First-principles data

LaY3Lu2N6 in C2
functional: PET-MAD-S 1.6 (machine-learned potential)
remark: doubtful: the cell and its end members may not have kept one structure
energy of mixing ΔE_mix (reference states: LaY5N6 and LaLu5N6, both in space group C2/m): 5.606 meV/atom